Task: estimate the r²SCAN + Boltzmann transport with a constant mean free path result for Hf5Sn3 in P63/mcm (r²SCAN geometry) (remark: this method missed its lab check; the bands' parts of the mean Hall coefficient nearly cancel, so unequal scattering could change even its sign).
Answer: ordinary Hall coefficient R0 at 295 K in a weak field parallel to a (negative for electron-like carriers) -2.34 ×10⁻¹⁰ m³/C, ordinary Hall coefficient R0 in the low-field limit (T = 295 K, H ∥ c, negative for electrons) 7.78 ×10⁻¹⁰ m³/C and 295 K ordinary Hall coeff. (low field, avg. over directions, − for electrons, + for holes) 1.03 ×10⁻¹⁰ m³/C

Task: estimate the HSE06 + Boltzmann transport with a constant relaxation time result for Y3Os8B6 in Fmmm (r²SCAN geometry, a < b < c setting) (remark: the same calculation in r2SCAN missed its lab check on Hall coefficients for a constant mean free path).
Answer: ordinary Hall coefficient R0 at 295 K in a weak field parallel to a (negative for electron-like carriers) 2.52 ×10⁻¹⁰ m³/C, low-field Hall coefficient R0 for H ∥ b at T = 295 K 9.79 ×10⁻¹⁰ m³/C, ordinary Hall coefficient R0 in the low-field limit (T = 295 K, H ∥ c, negative for electrons) -4.52 ×10⁻¹⁰ m³/C and 295 K ordinary Hall coeff. (low field, avg. over directions, − for electrons, + for holes) 2.60 ×10⁻¹⁰ m³/C

Q: What does r²SCAN + Boltzmann transport with a constant mean free path give for LiMgAuSn in F-43m (r²SCAN geometry) (remark: this method missed its lab check; the lattice has imaginary phonons at 295 K in one or more functionals; the bands' parts of the mean Hall coefficient nearly cancel, so unequal scattering could change even its sign)?
A: The ordinary RH at 295 K (low-field limit, negative if electron-like) is 2.10 ×10⁻¹⁰ m³/C.

Q: What does HSE06 + Boltzmann transport with a constant mean free path give for Y2Pd2In in P4/mbm (r²SCAN geometry) (remark: the same calculation in r2SCAN missed its lab check; a component's sign depends on the scattering that is assumed)?
A: The ordinary Hall coefficient R0 at 295 K in a weak field parallel to a (negative for electron-like carriers) is 2.65 ×10⁻¹⁰ m³/C, the ordinary Hall coefficient R0 in the low-field limit (T = 295 K, H ∥ c, negative for electrons) is -8.39 ×10⁻¹⁰ m³/C and the 295 K ordinary Hall coeff. (low field, avg. over directions, − for electrons, + for holes) is -1.03 ×10⁻¹⁰ m³/C.

Q: What does r²SCAN+SOC + Boltzmann transport with a constant relaxation time give for Rb3Cu8Se6 in C2/m (r2SCAN-relaxed structure, b < c < a) (remark: the same calculation in r2SCAN missed its lab check on Hall coefficients for a constant mean free path; so anisotropic that a polycrystal's value can lie far from the mean; numerically unsure, as it hardly conducts in one direction)?
A: The 295 K ordinary Hall coeff. (low field, avg. over directions, − for electrons, + for holes) is -1.05 ×10⁻¹⁰ m³/C.

Q: What does PBEsol + Boltzmann transport with a constant mean free path give for ditungsten boride in I4/mcm (r²SCAN geometry) (remark: the same calculation in r2SCAN missed its lab check; the lattice has imaginary phonons at 295 K in one or more functionals)?
A: The ordinary Hall coefficient R0 at 295 K in a weak field parallel to a (negative for electron-like carriers) is -1.77 ×10⁻¹⁰ m³/C, the ordinary Hall coefficient R0 in the low-field limit (T = 295 K, H ∥ c, negative for electrons) is 0.109 ×10⁻¹⁰ m³/C and the 295 K ordinary Hall coeff. (low field, avg. over directions, − for electrons, + for holes) is -1.15 ×10⁻¹⁰ m³/C.

Q: What does PBEsol + Boltzmann transport with a constant relaxation time give for Nb5Ga13 in Cmmm (r²SCAN meta-GGA geometry, axes labelled b, a, c from longest to shortest) (remark: the same calculation in r2SCAN missed its lab check on Hall coefficients for a constant mean free path; so anisotropic that a polycrystal's value can lie far from the mean)?
A: The ordinary Hall coefficient R0 at 295 K in a weak field parallel to a (negative for electron-like carriers) is 2.15 ×10⁻¹⁰ m³/C, the low-field Hall coefficient R0 for H ∥ b at T = 295 K is 8.30 ×10⁻¹⁰ m³/C, the ordinary Hall coefficient R0 in the low-field limit (T = 295 K, H ∥ c, negative for electrons) is 4.53 ×10⁻¹⁰ m³/C and the 295 K ordinary Hall coeff. (low field, avg. over directions, − for electrons, + for holes) is 5.00 ×10⁻¹⁰ m³/C.

Task: estimate the r²SCAN+SOC + Boltzmann transport with a constant mean free path result for PtHg2 in P4/mmm (r²SCAN geometry) (remark: the same calculation in r2SCAN missed its lab check; the lattice has imaginary phonons at 295 K in one or more functionals; the mean Hall coefficient's sign depends on the scattering that is assumed).
Answer: ordinary Hall coefficient R0 at 295 K in a weak field parallel to a (negative for electron-like carriers) 0.708 ×10⁻¹⁰ m³/C, ordinary Hall coefficient R0 in the low-field limit (T = 295 K, H ∥ c, negative for electrons) 0.553 ×10⁻¹⁰ m³/C and 295 K ordinary Hall coeff. (low field, avg. over directions, − for electrons, + for holes) 0.656 ×10⁻¹⁰ m³/C

Q: What does PBEsol + Boltzmann transport with a constant relaxation time give for Sc2Ir5SiB2 in P4/mbm (r²SCAN geometry) (remark: the same calculation in r2SCAN missed its lab check on Hall coefficients for a constant mean free path; so anisotropic that a polycrystal's value can lie far from the mean)?
A: The ordinary Hall coefficient R0 at 295 K in a weak field parallel to a (negative for electron-like carriers) is -1.66 ×10⁻¹⁰ m³/C, the ordinary Hall coefficient R0 in the low-field limit (T = 295 K, H ∥ c, negative for electrons) is -24.9 ×10⁻¹⁰ m³/C and the 295 K ordinary Hall coeff. (low field, avg. over directions, − for electrons, + for holes) is -9.41 ×10⁻¹⁰ m³/C.

Q: What does PBEsol + Boltzmann transport with a constant relaxation time give for β-LiSn (r²SCAN geometry) (remark: the same calculation in r2SCAN missed its lab check on Hall coefficients for a constant mean free path)?
A: The ordinary Hall coefficient R0 at 295 K in a weak field parallel to a (negative for electron-like carriers) is 8.44 ×10⁻¹⁰ m³/C, the ordinary Hall coefficient R0 in the low-field limit (T = 295 K, H ∥ c, negative for electrons) is 2.84 ×10⁻¹⁰ m³/C and the 295 K ordinary Hall coeff. (low field, avg. over directions, − for electrons, + for holes) is 6.57 ×10⁻¹⁰ m³/C.

Q: What does r²SCAN + Boltzmann transport with a constant relaxation time give for BaHg in Pm-3m (r²SCAN geometry) (remark: this method missed its lab check on Hall coefficients for a constant mean free path; the mean Hall coefficient's sign depends on the scattering that is assumed)?
A: The ordinary RH at 295 K (low-field limit, negative if electron-like) is -0.568 ×10⁻¹⁰ m³/C.

Task: estimate the r²SCAN+SOC + Boltzmann transport with a constant mean free path result for Zr2Ni2In in P4/mbm (r²SCAN geometry) (remark: the same calculation in r2SCAN missed its lab check; so anisotropic that a polycrystal's value can lie far from the mean).
Answer: ordinary Hall coefficient R0 at 295 K in a weak field parallel to a (negative for electron-like carriers) 1.11 ×10⁻¹⁰ m³/C, ordinary Hall coefficient R0 in the low-field limit (T = 295 K, H ∥ c, negative for electrons) 9.16 ×10⁻¹⁰ m³/C and 295 K ordinary Hall coeff. (low field, avg. over directions, − for electrons, + for holes) 3.79 ×10⁻¹⁰ m³/C